{"compound": "reaction of Si(OH)F2-OH with water, assisted by H3PO4, that cleaves its Si-O bond in aqueous solution", "system": "associative attack at 1 molar etchant, with 3 more water molecules included explicitly", "method": "LC-ωPBE-D3(BJ)/SMD//B3LYP-D4", "remark": "this method missed its lab check", "overall free-energy barrier ΔG‡ (25 °C, largest climb from the reactants or any earlier minimum) [kJ mol⁻¹]": 40.9, "log10 of the reaction rate per bond in 1/s from the Eyring equation at 25 °C with 1 M etchant": 5.6}
{"compound": "the aqueous oxidation of the Ge-Si bond of Ge(OSiH3)3-SiH3 (a cluster model of SiGe under its native oxide) by peracetic acid", "system": "3 further explicit waters, etchant at 1 mol/L, an alternative to the lowest path found, multistep oxidation", "method": "ωB97M-V/C-PCM//B3LYP-D4", "remark": "this method missed its lab check; ωB97M-V's barriers for Ge and SiGe are far above those from measured etch rates", "overall free-energy barrier ΔG‡ (25 °C, largest climb from the reactants or any earlier minimum) [kJ mol⁻¹]": 76.0}
{"compound": "the aqueous cleavage of the Si-N bond of Si(NH2)2(OH)-N(SiH3)2 (a cluster model of silicon nitride) by H3PO4 with H3O⁺", "system": "3 further explicit waters, etchant at 1 mol/L, its parts already together, associative path", "method": "PBE0-D3(BJ)/SMD//B3LYP-D4", "remark": "this method missed its lab check; probably overstates the barrier, as another protonated group would leave first; ωB97M-V's Si-N barriers are far below those from measured etch rates", "overall free-energy barrier ΔG‡ (25 °C, largest climb from the reactants or any earlier minimum) [kJ mol⁻¹]": 40.4, "lg(k/s⁻¹) per bond from Eyring theory at 25 °C and c(preassociated etchant) = 1 mol/L": 5.7}
{"compound": "aq. HO2⁻ oxidation of Si(SiH3)F2-SiH3 (Si-Si bond, Si cluster model)", "system": "4 more waters included explicitly, 1 mol dm⁻³ etchant, oxidation proceeds stepwise", "method": "ωB97M-V/SMD//B3LYP-D4", "remark": "this method missed its lab check; a deeper minimum may come first, from which it would be higher", "overall free-energy barrier ΔG‡ (25 °C, largest climb from the reactants or any earlier minimum) [kJ mol⁻¹]": 35.0, "log10 of the reaction rate per bond in 1/s from the Eyring equation at 25 °C with 1 M etchant": 6.7}
{"compound": "cleavage of the Si–O bond by aqueous OH⁻ in the Si(OH)F2-OSiH3 cluster model of SiO2", "system": "associative attack at 1 molar etchant, with 4 more water molecules included explicitly", "method": "r2SCAN-D4/SMD//B3LYP-D4", "remark": "this method missed its lab check", "overall free-energy barrier ΔG‡ (25 °C, largest climb from the reactants or any earlier minimum) [kJ mol⁻¹]": 53.1, "log10 of the reaction rate per bond in 1/s from the Eyring equation at 25 °C with 1 M etchant": 3.5}